- Pt4S4TeSe3, Ga substituting for Pt (next to 3 S and 3 Se) in a sheet, 25% Ga: r2SCAN meta-GGA (remark: doubtful) work function Φ 6.48 eV
- monoclinic ZrTiSi2 (zirconium titanium silicide) [P21/m], (100) facet, film 15.4 angstroms in thickness: GGA-PBEsol work function Φ 3.60 eV
- trigonal AgIn2 intermetallic [P-3m1], (10-11) facet, film 8.1 angstroms in thickness: GGA-PBE work function Φ 3.94 eV
- CoPd [P-6m2], (11-20) surface, 6.6 Å film: GGA-PBEsol work function Φ 4.68 eV
- cubic AgCd intermetallic [Pm-3m], (110) facet, film 9.4 angstroms in thickness: r2SCAN+D3(BJ) work function Φ 4.34 eV
- hexagonal TaGe2 (tantalum digermanide) [P6222], (0001) facet, film 4.5 angstroms in thickness: GGA-PBEsol work function Φ 4.40 eV
- trigonal TiMoN2 (titanium molybdenum nitride) [P-3m1], (10-10) facet, film 9.8 angstroms in thickness: r2SCAN meta-GGA work function Φ 4.17 eV
- orthorhombic NbMo intermetallic [Cmmm], (010) facet, film 9.2 angstroms in thickness: AM05 work function Φ 4.11 eV
- hexagonal TaP (tantalum monophosphide) [P-6m2], (11-20) facet, film 8.3 angstroms in thickness: GGA-PBEsol work function Φ 4.00 eV
- NbAl3 (niobium trialuminide), slab model of the (100) surface, t ≈ 8 Å, outermost Al atoms replaced with Ga: GGA-PBE work function Φ 4.13 eV
- monoclinic ZrSnSe4 (zirconium tin selenide) [P2/m], 2D sheet, thickness of 2 layers: PBE+D3(BJ) work function Φ 5.85 eV
- D022 titanium trialuminide [I4/mmm], (100) facet, film 3.8 angstroms in thickness: WC work function Φ 4.25 eV